First-principles data

With r²SCAN+D3(BJ), we obtain for MgZnPb₂Br₈ (C2/m, No. 12) an avg. distance from Mg to its 6 NNs of 2.712 Å and an avg. distance from Zn to its 6 NNs of 2.660 Å.